First-principles data

| formula | symmetry | functional | remark | magnetic moment [μB per atom] |
|---|---|---|---|---|
| trigonal Li2Pt(OH)6 | P-3, No. 147 | r2SCAN+rVV10 | - | 0.0 |
| cubic CdCo2O4 (cadmium cobalt oxide) | Fd-3m, No. 227 | r2SCAN+U | - | 0.0 |
| hexagonal FeCo2Ir2 intermetallic | P63/mmc, No. 194 | r2SCAN meta-GGA | - | 0.2 |
| hexagonal TiSe (titanium selenide) | P63/mmc, No. 194 | DFT (PBEsol) | - | 0.0 |
| tetragonal Bi3ThO4F5 | P4/n, No. 85 | r2SCAN meta-GGA | - | 0.0 |
| BiBr3 | C2/m | DFT (PBE) | - | 0.0 |
| triclinic NaCrPO4 | P-1, No. 2 | r2SCAN+U+rVV10 | - | 0.0 |
| orthorhombic MnIBr | Pmn21, No. 31 | r2SCAN meta-GGA | - | 0.0 |
| orthorhombic LaClF2 | Cmcm, No. 63 | r2SCAN meta-GGA | - | 0.0 |
| tetragonal MnInAlS4 (manganese indium aluminum sulfide) | I-4, No. 82 | r2SCAN meta-GGA | - | 0.0 |
| orthorhombic ScBC | Cmcm, No. 63 | r2SCAN meta-GGA | - | 0.0 |
| FrScS2 | I-42d | r2SCAN meta-GGA | - | 0.0 |
| orthorhombic Mn(SeH)2 | Fdd2, No. 43 | r2SCAN+rVV10 | - | 0.0 |
| ZnMnSe2 | R3m | r2SCAN meta-GGA | - | 0.0 |
| tetragonal RbTiH4 (rubidium titanium hydride) | P4/mmm, No. 123 | r2SCAN meta-GGA | - | 0.0 |
| rhombohedral PrCoO3 (praseodymium cobalt oxide) | R-3c, No. 167 | r2SCAN+U | 4f moments left out | 0.0 |
| tetragonal NaLuF4 (sodium lutetium fluoride) | I41/a, No. 88 | DFT (PBE) | - | 0.0 |
| AsTeCl | P3m1 | r2SCAN+D4 | - | 0.0 |
| trigonal GdTiAsO6 | P312, No. 149 | r2SCAN+U | the magnetic order is undecided | 0.8 |
| Mg3PoSe2 | Cc | r2SCAN+rVV10 | - | 0.0 |
| BaPt(CN)4 | Immm | r2SCAN meta-GGA | - | 0.0 |
| orthorhombic TiTaFeB2 (titanium tantalum iron boride) | Cmmm, No. 65 | r2SCAN meta-GGA | - | 0.0 |
| tetragonal TaNbN2 (tantalum niobium nitride) | I-42m, No. 121 | DFT (PBEsol) | - | 0.0 |
| hexagonal CuNbTe2 (copper niobium telluride) | P63mc, No. 186 | r2SCAN+rVV10 | - | 0.0 |